1. V5Pd in P4/mmm, +1.6% biaxial strain in the (001) plane: MEAM (force field) atomic volume 14.4 Å3/atom
2. hexagonal Mg2Ag3Cd3 in #187, +1.6% [1-100] uniaxial strain: PET-OMAD-S (machine-learned potential) ΔE vs. the undeformed cell 1.116 meV/atom, stress along the uniaxial loading direction (positive for tension) 1.159 GPa
3. orthorhombic Ru4Ni in #71: vdW-DF-cx calculated bandgap energy 0.00 eV
4. rhombohedral Lu3O in #167: MACE-MPA-0 (machine-learned potential) lowest ω_opt(Γ) (< 0 if imaginary) 69.26 cm^-1